Relaxed structures from a DFT study of Be on Ga's site at the As core of the Frank partial of vacancy type in GaAs (F-43m)

They can include metastable forms and reference structures, such as a clean host or a free molecule. Learned potentials proposed many of the starting structures, and made any amorphous part.

The defect in the dipole's cell (As308BeGa307, charge -1), relaxed in r2SCAN:
616
Lattice="21.3215 -21.2769 -1.8854 20.0624 21.2769 1.9412 0 0 16.0337" pbc="T T T"
As 23.978 -11.876 0.05
Ga 26.305 -11.051 0.029
As 26.299 -8.588 0.032
Ga 28.548 -7.622 0.007
As 33.065 -7.482 0.032
Ga 7.864 -6.633 0.043
As 28.516 -5.211 0.022
Ga 24.014 -4.545 0.041
As 7.915 -4.164 0.032
Ga 30.558 -3.886 0.034
As 35.277 -3.742 0.05
Ga 10.278 -3.605 -0.033
Ga 3.353 -2.949 0.031
As 24.106 -2.11 0.039
Ga 29.549 -1.701 0.039
Ga 26.37 -1.226 0.022
As 3.498 -0.465 0.044
As 37.708 -0.356 0.049
As 19.104 -18.341 0.091
Ga 21.493 -17.578 0.093
As 21.587 -15.115 0.072
Ga 23.951 -14.342 0.059
Ga 16.947 -14.099 0.077
As 17.002 -11.633 0.07
Ga 19.35 -10.948 0.064
Ga 12.429 -10.398 0.077
As 19.382 -8.497 0.062
As 12.446 -7.943 0.089
Ga 21.706 -7.755 0.052
Ga 14.815 -7.385 0.059
Ga 35.26 -6.277 0.051
As 21.713 -5.309 0.053
As 14.849 -4.955 0.062
Ga 17.195 -4.325 0.066
Ga 37.634 -2.854 0.055
As 17.248 -1.907 0.089
Ga 19.562 -1.171 0.068
Ga 12.709 -0.586 0.09
Ga 14.956 2.123 0.214
As 12.598 1.746 0.844
Be 9.494 7.582 1.796
As 7.496 6.238 1.94
As 14.077 7.666 1.919
As 9.568 9.877 1.88
As 16.301 11.026 1.949
Ga 11.633 11.287 1.911
Ga 27.501 -14.306 1.991
As 27.492 -11.797 2.037
Ga 29.722 -10.65 1.968
As 29.77 -8.179 2.025
Ga 25.159 -7.771 2.037
Ga 31.891 -6.795 2.033
As 25.156 -5.318 2.041
Ga 27.416 -4.39 2.026
As 31.891 -4.278 2.039
As 4.506 -3.829 2.032
Ga 6.895 -3.153 2.033
Ga 34.053 -2.939 2.045
As 27.731 -1.957 2.03
Ga 22.999 -1.248 2.048
As 7.176 -0.641 2.021
As 34.066 -0.305 2.04
Ga 4.819 0.335 2.02
Ga 31.876 0.995 2.03
As 22.991 1.18 2.045
Ga 25.298 1.954 2.032
As 4.982 2.833 2.01
As 32.155 3.479 2.021
Ga 7.384 3.686 2.01
Ga 34.54 4.034 2.023
As 25.301 4.362 2.023
As 18.535 4.526 2.044
Ga 27.645 4.93 2.02
Ga 20.821 5.305 2.026
As 34.651 6.521 2.012
As 27.723 7.364 2.005
As 20.84 7.745 1.993
Ga 30.101 7.869 2.007
Ga 23.154 8.482 1.997
Ga 16.319 8.582 1.962
As 30.123 10.326 1.999
As 23.184 10.926 1.982
Ga 25.524 11.609 1.988
Ga 18.604 11.865 1.964
As 25.561 14.057 1.978
As 18.634 14.322 1.955
Ga 20.973 15.107 1.966
As 21.044 17.567 1.958
As 22.681 -18.404 2.101
Ga 17.937 -17.489 2.093
As 25.139 -15.144 2.061
As 18.064 -15.01 2.08
Ga 20.428 -14.277 2.077
As 20.483 -11.813 2.067
As 13.547 -11.331 2.071
Ga 22.823 -11.048 2.054
Ga 15.9 -10.713 2.074
As 22.846 -8.588 2.053
As 15.924 -8.263 2.074
As 8.958 -7.561 2.055
Ga 18.272 -7.62 2.067
Ga 11.308 -6.955 2.063
As 18.297 -5.183 2.071
As 11.325 -4.472 2.069
Ga 20.612 -4.453 2.06
Ga 13.734 -4.105 2.067
As 20.692 -2.016 2.062
As 13.707 -1.712 2.075
Ga 16.084 -1.071 2.08
Ga 38.95 0.455 2.051
As 16.255 1.32 2.091
Ga 18.521 2.096 2.062
Ga 13.974 5.276 2.135
As 11.548 4.794 2.544
As 12.738 1.516 3.372
As 10.76 6.97 3.527
Ga 12.844 8.266 3.892
As 12.883 10.705 3.916
Ga 15.115 11.764 3.95
As 15.144 14.245 3.942
As 17.5 17.598 3.948
As 19.968 20.878 3.948
Ga 26.29 -11.048 4.033
As 26.289 -8.585 4.044
As 12.448 -7.931 4.044
Ga 28.525 -7.594 4.018
As 33.073 -7.472 4.039
As 28.504 -5.192 4.035
Ga 24.018 -4.547 4.048
Ga 30.557 -3.883 4.039
As 35.279 -3.738 4.048
Ga 3.353 -2.952 4.027
Ga 29.547 -1.7 4.012
Ga 26.373 -1.231 4.045
As 3.503 -0.469 3.998
Ga 1.163 0.401 3.995
As 30.535 0.5 4.038
Ga 35.358 0.517 4.036
As 26.4 1.151 4.046
Ga 21.861 2.02 4.05
Ga 15.033 2.117 4.024
As 8.554 2.632 4.033
As 35.616 3.05 4.032
Ga 3.753 3.658 3.989
As 28.735 4.12 4.043
As 21.913 4.454 4.037
Ga 31.123 4.482 4.038
Ga 24.219 5.194 4.043
Ga 17.424 5.348 4.046
As 31.209 6.941 4.017
Ga 33.574 7.485 4.019
As 24.269 7.625 4.001
As 17.43 7.781 3.985
Ga 26.608 8.28 3.988
Ga 19.725 8.586 3.998
As 26.64 10.714 3.986
As 19.744 11.036 3.975
Ga 29.014 11.256 4
Ga 22.07 11.799 3.983
As 22.118 14.256 3.972
Ga 24.471 14.975 3.983
Ga 17.459 15.127 3.956
Ga 19.869 18.401 3.957
As 19.106 -18.342 4.101
Ga 21.496 -17.581 4.105
As 21.589 -15.118 4.082
Ga 23.952 -14.344 4.066
Ga 16.945 -14.105 4.082
As 23.969 -11.878 4.061
As 17.003 -11.639 4.075
Ga 19.351 -10.949 4.071
Ga 12.436 -10.386 4.06
As 19.384 -8.499 4.069
Ga 21.708 -7.757 4.059
Ga 14.814 -7.365 4.085
Ga 7.857 -6.628 4.058
Ga 35.269 -6.269 4.056
As 21.716 -5.311 4.061
As 14.84 -4.929 4.094
Ga 17.191 -4.321 4.076
As 7.9 -4.155 4.062
Ga 37.635 -2.851 4.062
As 24.108 -2.112 4.053
As 17.247 -1.902 4.066
Ga 19.561 -1.164 4.056
Ga 12.707 -0.766 4.132
As 37.708 -0.353 4.053
Ga 8.247 0.134 4.145
As 19.562 1.266 4.092
As 15.164 4.508 4.087
Ga 10.269 -3.63 4.176
Ga 11.026 3.122 4.242
As 10.352 -1.212 4.814
Ga 28.614 1.828 4.8
Ga 9.595 7.313 5.722
As 9.597 9.873 5.825
Ga 29.725 -10.674 5.948
As 7.361 6.152 5.891
As 13.969 7.522 5.924
Ga 11.679 11.301 5.917
Ga 27.507 -14.315 6.036
As 27.494 -11.807 6.033
As 29.777 -8.193 6.003
Ga 25.156 -7.766 6.049
Ga 31.892 -6.788 6.035
Ga 27.415 -4.382 6.043
As 31.89 -4.27 6.045
As 4.469 -3.844 6.041
As 27.751 -1.952 6.044
As 34.126 -0.336 6.049
Ga 4.666 0.347 6.029
Ga 31.935 0.873 6.039
Ga 25.224 1.913 6.04
As 4.954 2.826 5.996
As 32.152 3.415 6.03
Ga 7.382 3.613 6.01
Ga 34.525 4.024 6.034
As 25.341 4.343 6.029
Ga 27.67 5.064 6.025
Ga 20.805 5.294 6.043
As 34.649 6.513 6.026
As 27.708 7.462 6.012
As 20.853 7.736 5.998
Ga 30.104 7.888 6.015
Ga 16.227 8.51 5.974
Ga 23.164 8.483 6.003
As 30.131 10.341 6.007
As 23.186 10.925 5.989
As 16.275 10.976 5.959
Ga 25.53 11.59 5.996
Ga 18.582 11.841 5.974
As 25.561 14.043 5.99
As 18.623 14.305 5.963
Ga 20.965 15.098 5.972
As 21.042 17.561 5.962
As 22.692 -18.404 6.114
Ga 17.935 -17.488 6.101
As 25.143 -15.147 6.073
As 18.062 -15.008 6.089
Ga 20.425 -14.276 6.084
As 20.481 -11.812 6.076
As 13.537 -11.311 6.077
Ga 22.819 -11.045 6.065
Ga 15.899 -10.726 6.079
As 22.845 -8.585 6.063
As 15.926 -8.282 6.076
As 8.972 -7.567 6.06
Ga 18.271 -7.626 6.074
Ga 11.357 -7.084 6.076
As 25.156 -5.314 6.053
As 18.294 -5.191 6.077
As 11.41 -4.657 6.082
Ga 20.608 -4.459 6.065
Ga 13.746 -4.002 6.099
Ga 6.836 -3.156 6.063
Ga 34.069 -2.954 6.054
As 20.664 -2.025 6.068
As 13.855 -1.558 6.139
Ga 22.976 -1.259 6.055
Ga 16.205 -1.027 6.087
As 6.925 -0.628 6.081
Ga 38.959 0.454 6.059
As 22.945 1.168 6.051
As 16.054 1.374 6.132
Ga 18.386 2.112 6.079
As 18.505 4.538 6.07
Ga 13.892 5.075 6.075
As 12.107 3.425 6.386
As 10.382 -1.179 7.341
Ga 28.614 1.831 7.273
As 10.694 6.867 7.824
Ga 12.824 8.194 7.932
As 12.87 10.659 7.931
Ga 26.297 -11.046 8.044
As 26.296 -8.585 8.049
Ga 28.544 -7.618 8.023
As 33.069 -7.458 8.048
As 28.515 -5.208 8.039
As 7.915 -4.164 8.048
Ga 10.279 -3.608 7.984
Ga 3.352 -2.951 8.046
Ga 26.371 -1.228 8.039
Ga 8.333 0.221 7.962
Ga 1.16 0.401 8.034
As 30.534 0.501 8.038
As 26.402 1.154 8.034
As 8.585 2.828 8.042
As 35.616 3.047 8.039
Ga 3.773 3.655 8.002
As 28.734 4.126 8.012
As 21.921 4.452 8.041
Ga 31.123 4.484 8.018
Ga 24.224 5.193 8.016
As 31.21 6.943 8.018
Ga 33.571 7.499 8.024
As 24.266 7.624 8.013
As 17.436 7.781 7.977
Ga 26.606 8.277 8.033
Ga 19.73 8.583 7.99
As 26.637 10.71 8.012
As 19.744 11.032 7.98
Ga 29.008 11.254 8.01
Ga 15.103 11.751 7.956
Ga 22.068 11.794 7.99
As 15.139 14.241 7.95
As 22.108 14.249 7.98
Ga 24.457 14.964 7.987
Ga 17.458 15.126 7.963
As 17.503 17.599 7.955
Ga 19.876 18.404 7.964
As 19.993 20.882 7.955
As 19.105 -18.341 8.107
Ga 21.494 -17.578 8.11
As 21.586 -15.115 8.088
Ga 23.947 -14.339 8.075
Ga 16.949 -14.1 8.094
As 23.974 -11.875 8.066
As 17.003 -11.634 8.087
Ga 19.351 -10.948 8.081
Ga 12.429 -10.398 8.094
As 19.383 -8.498 8.079
As 12.446 -7.943 8.106
Ga 21.707 -7.756 8.069
Ga 14.815 -7.385 8.075
Ga 7.864 -6.633 8.059
Ga 35.271 -6.266 8.068
As 21.713 -5.309 8.069
As 14.848 -4.953 8.076
Ga 24.015 -4.546 8.058
Ga 17.195 -4.324 8.083
Ga 30.559 -3.884 8.051
As 35.279 -3.736 8.066
Ga 37.637 -2.852 8.072
As 24.107 -2.11 8.056
As 17.248 -1.906 8.105
Ga 29.547 -1.701 8.053
Ga 19.562 -1.17 8.085
Ga 12.705 -0.587 8.112
As 3.496 -0.467 8.058
As 37.709 -0.354 8.065
Ga 35.359 0.515 8.061
As 19.568 1.26 8.053
Ga 21.864 2.018 8.056
As 15.108 4.524 8.12
Ga 17.382 5.351 8.081
Ga 14.954 2.121 8.234
Ga 10.734 4.369 8.157
As 12.6 1.742 8.893
Ga 9.476 7.565 9.801
As 14.086 7.656 9.941
As 9.533 10.026 9.891
Ga 11.686 11.326 9.928
Ga 29.694 -10.627 10.036
As 29.763 -8.162 10.048
Ga 27.417 -4.392 10.046
As 4.504 -3.831 10.049
As 27.732 -1.959 10.048
As 7.173 -0.646 10.04
Ga 4.812 0.323 10.037
Ga 31.875 0.995 10.047
Ga 25.298 1.954 10.049
As 4.97 2.822 10.027
As 32.155 3.479 10.038
Ga 7.381 3.611 10.035
Ga 34.541 4.034 10.04
As 25.3 4.362 10.04
Ga 27.645 4.93 10.037
Ga 20.822 5.305 10.043
As 7.36 6.184 9.954
As 34.652 6.521 10.029
As 27.723 7.364 10.021
As 20.837 7.745 10.009
Ga 30.101 7.869 10.024
Ga 23.152 8.482 10.013
Ga 16.33 8.582 9.98
As 30.123 10.326 10.015
As 23.184 10.926 9.999
As 16.303 11.025 9.966
Ga 25.524 11.609 10.005
Ga 18.607 11.865 9.981
As 25.561 14.057 9.994
As 18.634 14.322 9.971
Ga 20.973 15.106 9.982
As 21.043 17.566 9.975
As 22.679 -18.405 10.119
Ga 17.937 -17.489 10.111
As 25.122 -15.146 10.084
As 18.066 -15.01 10.098
Ga 20.43 -14.277 10.096
Ga 27.468 -14.293 10.058
As 20.484 -11.813 10.085
As 27.478 -11.79 10.058
As 13.547 -11.331 10.087
Ga 22.823 -11.048 10.075
Ga 15.901 -10.713 10.09
As 22.847 -8.588 10.071
As 15.924 -8.263 10.09
Ga 25.16 -7.771 10.059
As 8.958 -7.561 10.071
Ga 18.273 -7.621 10.084
Ga 11.308 -6.957 10.08
Ga 31.895 -6.79 10.058
As 25.156 -5.318 10.059
As 18.298 -5.184 10.087
As 11.325 -4.474 10.086
Ga 20.613 -4.453 10.076
As 31.89 -4.275 10.057
Ga 13.734 -4.108 10.083
Ga 6.894 -3.158 10.05
Ga 34.054 -2.938 10.064
As 20.692 -2.016 10.078
As 13.708 -1.714 10.092
Ga 22.999 -1.248 10.064
Ga 16.086 -1.071 10.098
As 34.066 -0.305 10.057
Ga 38.95 0.456 10.068
As 22.991 1.18 10.061
As 16.256 1.319 10.11
Ga 18.522 2.096 10.079
As 18.535 4.526 10.062
Ga 13.991 5.263 10.149
As 11.567 4.752 10.558
As 12.745 1.505 11.414
As 10.843 6.884 11.691
Ga 12.891 8.276 11.927
As 12.888 10.711 11.943
Ga 3.352 -2.955 12.045
Ga 29.547 -1.701 12.035
As 3.501 -0.472 12.018
Ga 1.162 0.4 12.013
Ga 15.042 2.115 12.047
As 35.616 3.05 12.049
Ga 3.752 3.654 12.015
As 31.21 6.941 12.034
Ga 33.575 7.485 12.036
As 24.268 7.625 12.017
As 17.427 7.781 12.009
Ga 26.608 8.28 12.004
Ga 19.724 8.586 12.016
As 26.64 10.714 12.003
As 19.744 11.035 11.993
Ga 29.014 11.256 12.016
Ga 15.125 11.767 11.97
Ga 22.069 11.798 12
As 15.145 14.248 11.961
As 22.117 14.255 11.989
Ga 24.47 14.973 12
Ga 17.462 15.128 11.973
As 17.501 17.599 11.965
Ga 19.869 18.401 11.974
As 19.968 20.878 11.965
As 19.106 -18.342 12.119
Ga 21.495 -17.581 12.125
As 21.589 -15.118 12.104
Ga 23.952 -14.344 12.101
Ga 16.946 -14.104 12.099
As 23.969 -11.878 12.082
As 17.003 -11.639 12.092
Ga 26.29 -11.048 12.072
Ga 19.351 -10.95 12.09
Ga 12.436 -10.386 12.076
As 26.29 -8.585 12.065
As 19.384 -8.499 12.086
As 12.448 -7.932 12.061
Ga 21.709 -7.757 12.077
Ga 28.527 -7.597 12.055
As 33.073 -7.471 12.061
Ga 14.814 -7.367 12.101
Ga 7.856 -6.629 12.076
Ga 35.27 -6.268 12.075
As 21.716 -5.311 12.078
As 28.505 -5.194 12.058
As 14.841 -4.931 12.11
Ga 24.018 -4.547 12.066
Ga 17.192 -4.322 12.093
As 7.899 -4.157 12.08
Ga 30.557 -3.884 12.061
As 35.279 -3.737 12.066
Ga 37.635 -2.85 12.08
As 24.108 -2.112 12.07
As 17.249 -1.904 12.083
Ga 19.562 -1.165 12.073
Ga 26.373 -1.231 12.062
As 37.708 -0.353 12.07
As 30.535 0.5 12.056
Ga 35.358 0.516 12.054
As 26.4 1.15 12.063
As 19.564 1.266 12.108
Ga 21.862 2.02 12.066
As 8.556 2.619 12.066
As 28.735 4.12 12.06
As 15.165 4.507 12.111
As 21.913 4.454 12.055
Ga 31.123 4.483 12.054
Ga 24.219 5.194 12.06
Ga 17.425 5.348 12.065
Ga 10.268 -3.634 12.194
Ga 12.709 -0.781 12.153
Ga 8.246 0.122 12.165
Ga 11.031 3.106 12.284
As 10.352 -1.217 12.833
Ga 28.614 1.828 12.816
Ga 9.574 7.322 13.846
As 7.351 6.15 13.923
As 9.598 9.877 13.853
Ga 11.682 11.303 13.949
Ga 29.752 -10.702 14.022
As 29.785 -8.212 14.028
Ga 4.666 0.346 14.047
As 4.952 2.825 14.018
As 32.152 3.415 14.047
Ga 7.38 3.61 14.042
As 25.341 4.343 14.045
Ga 27.67 5.064 14.042
As 34.649 6.513 14.043
As 13.971 7.529 13.971
As 27.708 7.462 14.029
As 20.853 7.736 14.016
Ga 30.104 7.888 14.032
Ga 16.228 8.512 14.004
Ga 23.164 8.483 14.02
As 30.131 10.341 14.024
As 23.186 10.925 14.006
As 16.275 10.977 13.982
Ga 25.529 11.589 14.013
Ga 18.582 11.841 13.993
As 25.56 14.043 14.007
As 18.623 14.306 13.981
Ga 20.964 15.097 13.989
As 21.041 17.56 13.979
As 22.692 -18.403 14.132
Ga 17.934 -17.488 14.119
As 25.159 -15.145 14.099
As 18.061 -15.008 14.107
Ga 20.424 -14.276 14.104
Ga 27.539 -14.325 14.109
As 20.481 -11.812 14.094
As 27.505 -11.813 14.056
As 13.537 -11.311 14.094
Ga 22.82 -11.045 14.086
Ga 15.899 -10.726 14.096
As 22.845 -8.585 14.081
As 15.925 -8.282 14.093
Ga 25.157 -7.766 14.07
As 8.972 -7.568 14.078
Ga 18.271 -7.626 14.091
Ga 11.357 -7.085 14.094
Ga 31.89 -6.794 14.062
As 25.156 -5.314 14.071
As 18.293 -5.191 14.093
As 11.411 -4.658 14.101
Ga 20.608 -4.459 14.082
Ga 27.415 -4.382 14.063
As 31.891 -4.273 14.064
Ga 13.747 -4.008 14.117
As 4.469 -3.844 14.059
Ga 6.837 -3.156 14.082
Ga 34.068 -2.955 14.072
As 20.664 -2.025 14.084
As 27.75 -1.952 14.062
Ga 22.976 -1.259 14.072
Ga 16.207 -1.03 14.104
As 6.926 -0.627 14.105
As 34.126 -0.336 14.066
Ga 38.958 0.453 14.077
Ga 31.935 0.873 14.057
As 22.945 1.169 14.068
Ga 25.224 1.913 14.056
Ga 18.39 2.112 14.096
Ga 34.526 4.024 14.051
As 18.504 4.538 14.09
Ga 13.89 5.082 14.098
Ga 20.804 5.294 14.06
As 13.859 -1.567 14.157
As 16.061 1.372 14.151
As 12.082 3.466 14.433
Ga 28.615 1.83 15.29
As 10.382 -1.176 15.36
Ga 8.336 0.242 15.982
Ga 3.774 3.658 16.027
As 28.735 4.126 16.029
Ga 31.123 4.484 16.035
Ga 24.224 5.193 16.032
As 31.209 6.943 16.035
As 10.585 6.959 15.982
Ga 33.57 7.499 16.04
As 24.267 7.624 16.03
As 17.44 7.781 16
Ga 12.767 8.18 15.961
Ga 26.606 8.277 16.05
Ga 19.732 8.584 16.009
As 12.865 10.652 15.959
As 26.637 10.71 16.029
As 19.745 11.032 15.998
Ga 29.008 11.253 16.027
Ga 15.093 11.749 15.976
Ga 22.068 11.794 16.007
As 15.137 14.239 15.969
As 22.109 14.249 15.997
Ga 24.458 14.964 16.004
Ga 17.455 15.125 15.981
As 17.502 17.599 15.972
Ga 19.875 18.404 15.982
As 19.993 20.881 15.973
Ga 1.161 0.402 16.052
As 30.534 0.501 16.055
Ga 35.359 0.515 16.078
As 26.401 1.155 16.051
As 19.569 1.26 16.071
Ga 21.865 2.017 16.073
As 8.591 2.849 16.069
As 35.616 3.047 16.055
As 15.103 4.527 16.144
As 21.921 4.452 16.058
Ga 17.377 5.351 16.099
Ga 10.712 4.475 16.18
